Simulation summary

formula; symmetry; functional; ħω_p (intraband, unscreened) [eV]; lowest unscreened intraband plasma energy over electric-field directions [eV]; energy of the lowest-lying plasmon [eV]; plasmonic quality factor −ε_1/ε_2 at 633 nm; solar energy absorption of an opaque layer [%]; luminous transmittance T_lum for a 10 nm thin film [%]
orthorhombic Pd₃RhY₄; Pmm2; DFT (r2SCAN); 4.12; 2.95; 11.23; 0.08; 44; 28